DFT results

Crystal; Space group; Functional; Result
La5YIn6; Immm; r²SCAN; "electrons per atom (filled shells, In 5s) 1.2; band centre from the Fermi level (filled shells, In 5s) -5.44 eV; electrons per atom (filled shells, In 5p) 2.0; band centre from the Fermi level (filled shells, In 5p) -1.59 eV"
SrAg3Al2; Pnma; r²SCAN; "electrons per atom (filled shells, Ag 4d) 9.8; band centre from the Fermi level (filled shells, Ag 4d) -5.44 eV; electrons per atom (filled shells, Al 3p) 2.8; band centre from the Fermi level (filled shells, Al 3p) -2.99 eV"
PbAc3Ga5O14; P321; r²SCAN; "electrons per atom (filled shells, Ga 4p) 0.8; band centre from the valence band top (filled shells, Ga 4p) -2.78 eV; electrons per atom (filled shells, Ac 6d) 1.0; band centre from the valence band top (filled shells, Ac 6d) -2.13 eV; electrons per atom (filled shells, Ac 5f) 0.4; band centre from the valence band top (filled shells, Ac 5f) -1.83 eV"
Pd3Pt2Zn2; C2/m; r²SCAN; "electrons per atom (filled shells, Pd 4d) 9.4; band centre from the Fermi level (filled shells, Pd 4d) -2.61 eV; electrons per atom (filled shells, Pt 5d) 9.2; band centre from the Fermi level (filled shells, Pt 5d) -2.93 eV; electrons per atom (filled shells, Zn 3d) 10; band centre from the Fermi level (filled shells, Zn 3d) -7.17 eV"
KSm2Sb3Se8; Pnma; r2SCAN+rVV10; "electrons per atom (filled shells, K 3p) 6.0; band centre from the valence band top (filled shells, K 3p) -13.62 eV; electrons per atom (filled shells, Sm 5d) 1.9; electrons per atom (filled shells, Sb 5s) 1.9; band centre from the valence band top (filled shells, Sb 5s) -8.44 eV; electrons per atom (filled shells, Sb 5p) 2.5"
AgInGeS3; Cmcm; r²SCAN; "electrons per atom (filled shells, Ag 4d) 9.8; band centre from the valence band top (filled shells, Ag 4d) -3.79 eV; electrons per atom (filled shells, In 5s) 0.9; band centre from the valence band top (filled shells, In 5s) -6.37 eV; electrons per atom (filled shells, In 5p) 1.6; electrons per atom (filled shells, Ge 4s) 1.8"
Rb2Na3CuAs2; P63/mmc; r2SCAN+rVV10; "electrons per atom (filled shells, As 4p) 4.7; band centre from the valence band top (filled shells, As 4p) -1.41 eV"
NbPtGe; Pnma; r²SCAN; "electrons per atom (filled shells, Nb 4d) 4.3; band centre from the Fermi level (filled shells, Nb 4d) -2.67 eV; electrons per atom (filled shells, Pt 5d) 8.9; band centre from the Fermi level (filled shells, Pt 5d) -4.54 eV; electrons per atom (filled shells, Ge 4s) 1.3; band centre from the Fermi level (filled shells, Ge 4s) -10.41 eV"
RbKZn2As2; P-3m1; r2SCAN+rVV10; "electrons per atom (filled shells, Rb 4p) 6.0; band centre from the valence band top (filled shells, Rb 4p) -11.97 eV; electrons per atom (filled shells, K 3p) 6.0; band centre from the valence band top (filled shells, K 3p) -14.43 eV; electrons per atom (filled shells, Zn 3d) 10; band centre from the valence band top (filled shells, Zn 3d) -7.13 eV"
ZnMn3O10; P-1; r2SCAN+U+rVV10; "electrons per atom (filled shells, Zn 3d) 9.9; band centre from the valence band top (filled shells, Zn 3d) -4.79 eV; electrons per atom (filled shells, Mn 3d) 4.8; band centre from the valence band top (filled shells, Mn 3d) -3.59 eV; electrons per atom (filled shells, O 2p) 4.6; band centre from the valence band top (filled shells, O 2p) -3.11 eV"
La3ZnSi3; Imm2; r²SCAN; "electrons per atom (filled shells, Si 3p) 3.0; band centre from the Fermi level (filled shells, Si 3p) -2.59 eV"
UFeGa; P-62m; r²SCAN; "electrons per atom (filled shells, U 6d) 3.0; band centre from the Fermi level (filled shells, U 6d) -2.58 eV; electrons per atom (filled shells, U 5f) 2.9; band centre from the Fermi level (filled shells, U 5f) -0.74 eV; electrons per atom (filled shells, Fe 3d) 6.7; band centre from the Fermi level (filled shells, Fe 3d) -2.31 eV"
FrScCr2O8; P-3; r2SCAN+U; "electrons per atom (filled shells, Sc 3d) 1.1; band centre from the valence band top (filled shells, Sc 3d) -2.79 eV; electrons per atom (filled shells, Cr 3d) 3.9; band centre from the valence band top (filled shells, Cr 3d) -3.56 eV; electrons per atom (filled shells, O 2p) 4.7; band centre from the valence band top (filled shells, O 2p) -1.98 eV"
La2Ga2Se; R-3m; r2SCAN+rVV10; "electrons per atom (filled shells, La 5d) 2.0; band centre from the Fermi level (filled shells, La 5d) -2.46 eV; electrons per atom (filled shells, La 4f) 0.1; band centre from the Fermi level (filled shells, La 4f) -2.06 eV; electrons per atom (filled shells, Ga 4s) 1.0; band centre from the Fermi level (filled shells, Ga 4s) -6.61 eV"
CuZn(SO4)2; P21/c; r2SCAN+U; "electrons per atom (filled shells, O 2p) 5.0; band centre from the valence band top (filled shells, O 2p) -3.30 eV"
La6RhBi2; P-62m; r2SCAN+rVV10; "electrons per atom (filled shells, Bi 6s) 1.6; band centre from the Fermi level (filled shells, Bi 6s) -10.88 eV; electrons per atom (filled shells, Bi 6p) 3.5; band centre from the Fermi level (filled shells, Bi 6p) -2.53 eV"